formula & space group & system & functional & result \\
\hline
CaSnS$_{2}$ & P4/nmm & started as P21/m & HSE06 & calculated smallest direct gap 0.914 eV \\
Al$_{7}$NP$_{6}$ & R3m & on the lattice of Ga7NP6 & PBEsol & calculated smallest direct gap 0.792 eV \\
NaAlSe$_{2}$ & I$\bar{4}$2d & +1.6% uniaxial strain along [110], other dimensions held & DD-PBE0 & calculated smallest direct gap 4.177 eV \\
K$_{2}$SnSeTe & P2$_{1}$/m & +1.5% uniaxial strain along [010] & HSE06 & calculated smallest direct gap 1.535 eV; energy relative to the unstrained cell 0.770 meV/atom; uniaxial stress, positive in tension 0.464 GPa \\